Simulation summary

Q: What does HSE06 on r2SCAN geometries give for an O atom (bonded to 2 Ga and 2 Zn; 3.79 Å from the defect) at an O vacancy holding one H (charge +1; as H on metal; the missing O was bonded to 1 In and 2 Zn; nearest metals Zn at 1.5 Å, Zn at 1.6 Å, In at 2.5 Å, Ga at 2.9 Å and Zn at 3.4 Å) in reduced-density amorphous InGaZnO$_{4}$ (ρ = 5.53 g cm⁻³) (remark: such values missed their lab check; a learned potential made the glass)?
A: The ¹⁷O QCC (C_Q) is -2.53 MHz.